Calculated properties

pristine RuAl (110) facet, surface Ru atom (bonded to 6 Al and 4 Ru, and to Zn of the adsorbate; level with the adsorbate-free surface's top heavy atom; one of 2 alike) beside reacted ZnEt2 (split into C2H5Zn (on Ru) and C2H5 (on Ru)), adsorbate coverage of 1.00 per nm²; r2SCAN ΔSCF on r2SCAN+rVV10 geometries (remark: its lab check passed, but had no case like this; other products may be lower); ruthenium 3d5/2 core-electron binding energy shift (ΔCEBE) from the same level in the substrate: -0.14 eV; initial-state component of the Ru 3d5/2 binding energy shift with respect to the substrate line: -0.06 eV; screening component of the substrate-referenced ruthenium 3d5/2 binding-energy shift: -0.08 eV